formula & space group & system & theory & remark & A(¹¹⁵In) principal value (smallest in magnitude) [MHz] & ¹¹⁵In A-tensor principal component (middle in magnitude) [MHz] & largest-magnitude principal component of the indium-115 hyperfine interaction [MHz] \\
\hline
bixbyite In2O3 & Ia-3 & Ga on In's site next to interstitial F, charge 0, spin 1/2, on the In site with 6 O at a mean 2.18 Å, about C1 symmetry, nucleus: In with 6 O at 2.12 to 2.32 Å, 2.32 Å from the atom with the most spin & DFT-HSE06 & the isotropic part lacks core polarization & -48.2 & -48.5 & -54.2 \\